Computed values

Crystal; System; Functional; Remark; Result
monoclinic (P21/c) ZrO2 with Ge on 6.25% of the cation sites; clamped to the polar phase's (001) plane at 0% biaxial strain, in its own lowest orientation, one quasi-random Zr30Ge2O64 cell; HSE06 on r²SCAN+rVV10 geometries; not checked against measurements; calculated band gap E_g (counting any defect levels) 5.0 eV
(3 NH2 + 1 NH3) per 4 top Al atoms on AlN(0001); tricarbonyl(1,3-cyclohexadiene)ruthenium adsorbed, 10 Pa gas pressure, 1.00 nm² cell; transition-state theory on optB88-vdW//r²SCAN+rVV10; "not checked against measurements; the polar slab has an unscreened field"; log10(θ) at adsorption-desorption equilibrium for the intact molecule, 250 °C, reactions ignored -7.7
gas-phase electron-impact dissociative ionization Y(SH)3 + e⁻ → SH⁺ + Y(SH)2 + 2e⁻; -; ωB97M-V//ωB97X-D3(BJ); not checked against measurements; thermodynamic threshold (T = 0 K) 14.52 eV
clean NiSi(010) (Pnma setting, b the shortest axis); "surface Si atom (bonded to 4 Ni and Si, and to Si of the adsorbate; 0.1 Å above the adsorbate-free surface's top heavy atom) beside reacted SiH4 (split into SiH3 (on Ni and Si) and H (on Si)), surface coverage 0.89 nm⁻²"; r²SCAN on r²SCAN+rVV10 geometries; "the thin slab distorts; the surface is metastable, as it has a lower form; other products may be lower"; "atoms-in-molecules (AIM) charge on Si in the ground state 0.30 e; final-state Bader charge of Si, including the core-hole charge -0.77 e"